{"compound": "an extra Ta atom in amorphous SiO2", "system": "mean over cells' lowest sites", "method": "HSE06 on r²SCAN geometries", "remark": "not checked against measurements; a learned potential made the glass", "(+3/+2) defect level above the top of the valence band [eV]": 1.99, "(+2/+1) defect level above the top of the valence band [eV]": 3.00, "(+1/0) defect level above the top of the valence band [eV]": 4.21}
{"compound": "4H-SiC", "space_group": "P63mc", "system": "C on Si's site next to a vacancy of Si, in its lowest form at each charge", "method": "DD-r²SCAN", "remark": "the spin is unsure; not checked against measurements", "(−1/−2) defect level above the top of the valence band [eV]": 2.53, "∂(ε(-1/-2) − E_VBM)/∂P [meV/GPa]": 6, "pressure coefficient of E_C − ε(-1/-2) [meV/GPa]": -3}
{"compound": "elemental silicon", "system": "S–In complex (S(Si)–In(Si)), lowest formation energy configuration for each q", "method": "HSE06", "(+1/0) defect level above the top of the valence band [eV]": 0.94, "∂(ε(+1/0) − E_VBM)/∂P [meV/GPa]": -4, "pressure coefficient of E_C − ε(+1/0) [meV/GPa]": -13}
{"compound": "beta-gallia", "space_group": "C2/m", "system": "Zn–Si complex (Zn(Ga)–Si(Ga)), lowest formation energy configuration for each q", "method": "HSE06", "remark": "not checked against measurements", "(+1/0) defect level above the top of the valence band [eV]": 0.74, "∂(ε(+1/0) − E_VBM)/∂P [meV/GPa]": -11, "pressure coefficient of E_C − ε(+1/0) [meV/GPa]": 57}
{"compound": "wurtzite GaN", "space_group": "P63mc", "system": "Zn on Ga's site next to a vacancy of N, net spin 1 μB at charge +1 and 0 μB at charge 0", "method": "r²SCAN", "remark": "one charge is never the lowest (negative U); this method missed its lab check", "(+1/0) defect level above the top of the valence band [eV]": 0.32, "(+1/0) defect level below the bottom of the conduction band [eV]": 2.05}
{"compound": "silicon carbodiimide nitride", "space_group": "Aea2", "system": "Br-for-N substitution (Br(N)), lattice site of multiplicity 8 and Wyckoff letter b, bonded to 1 C, bond lengths averaging 1.21 Å", "method": "HSE06", "remark": "the host's gap may be too narrow", "(+2/0) defect level above the top of the valence band [eV]": 0.58, "(+2/0) defect level below the bottom of the conduction band [eV]": 5.20}
{"compound": "rutile GeO2", "space_group": "P42/mnm", "system": "Se on O's site", "method": "HSE06", "remark": "the host's gap may be too narrow", "(+1/0) defect level above the top of the valence band [eV]": 1.76, "(+1/0) defect level below the bottom of the conduction band [eV]": 2.02}
{"compound": "Cu adatom on freestanding monolayer 1T-PtSe2", "method": "r²SCAN+rVV10", "remark": "at one charge the adatom has sunk in, nearly as a split interstitial; such values missed their lab check", "(0/−1) defect level above the top of the valence band [eV]": 1.35, "(0/−1) defect level below the bottom of the conduction band [eV]": 0.23, "vacuum-referenced (0/-1) charge transition level [eV]": -4.60}